r2SCAN+rVV10+SOC gives the (100) surface of Hf2CSi (Pmn21) (6.4 Å film) a mean density of states in a window of roughly ±0.2 eV centred on E_F of 0.319 states/eV per atom.